Ba₃AgUS₆ in R3̄c, (011̄2) slab, terminated by half a layer of BaAg, with S beneath, from the bulk band edges by HSE => ionization potential 4.2 eV